DFT results

[HSE06 on r²SCAN geometries] Ru interstitial defect in hydrogenated a-C with 36 at.% H, E_F = E_g/2 above the VBM (remark: not checked against measurements; the glass is a bond-switching model): energetically favored charge state = 0.00 e